Simulation summary

1. rhombohedral Nb3HfO8 (space group R-3m, No. 166): optB86b-vdW calculated bandgap 0.00 eV
2. orthorhombic CuBiBaTe3 (space group Cmcm, No. 63): MACE-MPA-0 (machine-learned potential) volume 32.8 A^3/atom